orthorhombic ordered Ba₀.₅Sr₀.₅F₂ (Pmn2₁, #31), (100) surface plane, 6.0 Å thick layer; GGA-PBE; surface formation energy: 0.45 J m⁻²
Mg2AgCuAs2 (P-4m2), (001) surface, 19.9 Å film; SevenNet-0 (machine-learned potential); surface formation energy: 0.35 J m⁻²
orthorhombic ordered ZnSe₀.₆Te₀.₄ (Imm2, #44), (100) surface plane, 8.2 Å thick layer; GGA-PBEsol; surface formation energy: 0.35 J m⁻²
orthorhombic CoRu (Cmcm, #63), (001) surface plane, 7.8 Å thick layer; GGA-PBEsol; surface formation energy: 3.11 J m⁻²
orthorhombic Ga₂AlP₃ (Imm2, #44), (100) surface plane, 3.9 Å thick layer; PET-OMat-S (machine-learned potential); surface formation energy: 0.63 J m⁻²
tetragonal niobium monophosphide (NbP) (I4₁md, #109), (110) surface plane, 5.9 Å thick layer; GGA-PBE; surface formation energy: 2.17 J m⁻²
hexagonal ordered Ta₀.₅Nb₀.₅N (P6̄m2, #187), (112̄0) surface plane, 4.4 Å thick layer; PET-OMAD-S (machine-learned potential); surface formation energy: 2.96 J m⁻²
monoclinic ordered Hf₀.₅Ti₀.₅Si (P2₁/m, #11), (010) surface plane, 9.2 Å thick layer; r²SCAN (remark: doubtful: it includes the strain energy of another functional's geometry); surface formation energy: 1.94 J m⁻²